Computed values

crystal, case, method, binding energy Eb (energy cost of separating the pair) for (Sr_Hf–Sr_Hf) (q = -4) formed from Sr_Hf (q = -2) + Sr_Hf (q = -2) [eV]
baddeleyite-type hafnium oxide, Sr atom occupying a Hf lattice site adjacent to a Sr atom occupying a Hf lattice site, PBE0, -0.69